Calculated properties

ZrWMo2S8 [No. 187], substitutional Fe on the Mo site, 1-in-6 replacement | r2SCAN | density of states within about 0.4 eV of the Fermi level 0.227 states/eV per atom | spin polarisation near the Fermi level 36.06 % | net spin moment of the cell 1.96 μB | largest spin moment on one atom 1.742 μB
BaPd2PSb [No. 139], neutral Pd monovacancy (next to 4 Sb), 30-atom host supercell | PBEsol | density of states within about 0.4 eV of the Fermi level 0.433 states/eV per atom
AgSbSe3 [No. 12], neutral Se antisite on the Ag site, 30-atom host supercell | HSE06 | density of states within about 0.4 eV of the Fermi level 0.348 states/eV per atom
RhPd8 [No. 139] | MS-PBEl | density of states within about 0.4 eV of the Fermi level 1.708 states/eV per atom
Ti3Cu4Ge2 [No. 157], neutral Ge antisite on the Cu site (12-fold site), 27-atom host supercell | HSE06 | density of states within about 0.4 eV of the Fermi level 0.384 states/eV per atom
RhCo5Pt2 [I4/mmm], neutral Pt vacancy, 32-atom cell | r2SCAN | density of states within about 0.4 eV of the Fermi level 0.876 states/eV per atom | spin polarisation near the Fermi level -63.36 % | net spin moment of the cell 45.57 μB | largest spin moment on one atom 2.076 μB
ScTiNi [No. 62] | vdW-DF-cx | density of states within about 0.4 eV of the Fermi level 0.886 states/eV per atom
MgSc2Ni [No. 123], neutral Sc antisite on the Ni site, 32-atom host supercell | optPBE-vdW | density of states within about 0.4 eV of the Fermi level 0.934 states/eV per atom
BaCaZn [No. 129] | PBEsol | density of states within about 0.4 eV of the Fermi level 0.926 states/eV per atom
Pt4GaSn [P4/mmm], Cd substituting for Ga, 1 in 4 | HSE06 | density of states within about 0.4 eV of the Fermi level 0.285 states/eV per atom
Ti3IrPdIn3 [No. 174], substitutional Mn on the Ti site, 1-in-9 replacement | vdW-DF2 | density of states within about 0.4 eV of the Fermi level 0.784 states/eV per atom | spin polarisation near the Fermi level 0.91 % | net spin moment of the cell 3.979 μB | largest spin moment on one atom 3.498 μB
MgGa6Al [No. 123], neutral Al monovacancy, 32-atom host supercell | PBEsol+D3(BJ) | density of states within about 0.4 eV of the Fermi level 0.380 states/eV per atom
ScHf2Al9 [P4/mmm], neutral B interstitial, 24-atom cell | MVS | density of states within about 0.4 eV of the Fermi level 0.318 states/eV per atom
Sr2Pt3PdAl4 [P-4m2], neutral Sr vacancy, 30-atom cell | r2SCAN | density of states within about 0.4 eV of the Fermi level 0.437 states/eV per atom
TaIr2Ga [P4/mmm], neutral H interstitial, 32-atom cell | TM | density of states within about 0.4 eV of the Fermi level 0.365 states/eV per atom
TaNi5 [No. 216] | PBEsol+SOC | density of states within about 0.4 eV of the Fermi level 0.941 states/eV per atom
BaSrPt [No. 156] | HSE06 | density of states within about 0.4 eV of the Fermi level 0.396 states/eV per atom
ScGeSe [No. 129] | r2SCAN+SOC | density of states within about 0.4 eV of the Fermi level 0.352 states/eV per atom
PdZn5 [No. 38] | r2SCAN | density of states within about 0.4 eV of the Fermi level 0.246 states/eV per atom
Mg8ScPt6 [R-3] | r2SCAN | density of states within about 0.4 eV of the Fermi level 0.374 states/eV per atom
Sr9YAg4Zn2 [Cm], far pair | HSE06 | density of states within about 0.4 eV of the Fermi level 0.699 states/eV per atom
La2Au3GaAl4 [No. 115], neutral Al antisite on the La site, 30-atom host supercell | MS-PBEl | density of states within about 0.4 eV of the Fermi level 0.425 states/eV per atom
Ca2Ir2RuAu [C2/m] | vdW-DF3-opt2 | density of states within about 0.4 eV of the Fermi level 0.861 states/eV per atom
Hf3NbCN2 [No. 44], neutral Nb monovacancy, 35-atom host supercell | PBEsol | density of states within about 0.4 eV of the Fermi level 0.471 states/eV per atom